## elemental silicon, substitutional tellurium dopant complexed with a substitutional gallium dopant, charge 0, spin 1/2, about C3v symmetry, nucleus: Si with 4 Si at 2.35 to 2.36 Å, 3.65 Å from the atom with the most spin, mean of 6 alike
HSE06 hybrid DFT results
remark: the cell is far too small for this state; sensitive to the k-mesh; the isotropic part lacks core polarization
weakest principal silicon-29 hyperfine coupling: -9.45 MHz
²⁹Si A-tensor principal component of second-largest magnitude: -10.2 MHz
silicon-29 hyperfine interaction along the principal axis of strongest coupling: -11.2 MHz

## anatase titania, nitrogen dopant on an oxygen site, net spin moment: 0 μB for charge +5, 1 μB for charge +4
HSE06 hybrid DFT results
remark: it has rearranged away from the named sites; one charge is never the lowest (negative U); the host also self-traps holes; from an extrapolated curve; such barriers missed their lab check, and real ones can be far lower
non-radiative hole-capture barrier by Marcus theory, starting from charge state +4: 0.10 eV

## CH₃N(CH₃)CH₂CH₂N adsorbed on the (101̄1) facet of Ni₂Al₃ with Al as the terminating layer
rev-vdW-DF2 results
remark: this method missed its lab check
formation energy referenced to gas-phase CH₄, NH₃ and H₂: 1.75 eV

## the reaction chd* → cyclo[CH2CHCHCHCHCH]* + H* on Mo(110) precovered with 1.8 CH2CHCHCH2 per nm², 1.12 nm² cell, chd: 1,3-cyclohexadiene
harmonic transition-state theory on RPBE//rev-vdW-DF2 results
remark: the layer has a lower arrangement that the search missed; any barrier to entering the layer is left out; may be too fast, as any rise to the separated fragments isn't counted
log10 γ (reaction probability per gas-phase collision with the surface, no blocking by the layer, 300 °C): -0.8

## amorphous In-Ga oxide (In:Ga = 1:1), In atom (with a share of the trapped electrons; neighbours O at 2.02, 2.09 and 2.23 Å; nearest metal Ga at 2.69 Å; 1.57 Å from the defect) at an O vacancy holding one H (charge -1; as H on metal; the missing O was bonded to 3 In and 1 Ga; nearest metals In at 1.6 Å, Ga at 1.7 Å, In at 2.4 Å, In at 2.4 Å and Ga at 3.6 Å)
LAK ΔSCF on r2SCAN geometries results
remark: not checked against measurements; a learned potential made the glass; metals trap two of the electrons, and in HSE06 such forms are almost never as stable as charge +1; without the cell's charged background, about 0.2 eV higher per unit of positive charge
In 3d core-level shift (CLS) from the mean In binding energy in the pristine film: -0.12 eV

## m-hafnium dioxide, tungsten dopant on a hafnium site complexed with a lanthanum dopant on a hafnium site, charge -2, spin 3/2, about C1 symmetry, nucleus: O with 1 Hf at 2.02 Å, 1 W at 2.03 Å and 1 La at 2.24 Å, 2.03 Å from the atom with the most spin
HSE06 hybrid DFT results
isotropic part of the ¹⁷O hyperfine tensor: 1.68 MHz
electron–nuclear dipolar coupling constant T for ¹⁷O (A∥ = A_iso + 2T): 1.80 MHz
e²qQ/h for ¹⁷O: -2.85 MHz
asymmetry of the EFG tensor: 0.60
atomic spin population (Voronoi partitioning): 0.105 electrons
atomic s spin population ρs (PAW sphere): -0.001 electrons

## rock salt Al0.75Sc0.25N with P on 2.08% of the anion sites, stress-free, one quasi-random Al36Sc12PN47 cell
r2SCAN meta-GGA results
remark: not checked against measurements
cell length a: 4.201 Å

## AlH(CH3)2 adsorbed on Al/Co-terminated CoAl(110) precovered with 14.3 Al per nm², 0.91 nm² cell
r2SCAN+rVV10//rev-vdW-DF2 results
remark: the same calculation in rev-vdW-DF2 missed its lab check on clean surfaces; it may split as it lands; an adsorbed state may be short-lived; the slab's lower magnetic state isn't used
E_ads − E_ads(clean surface), positive if weaker: 0.92 eV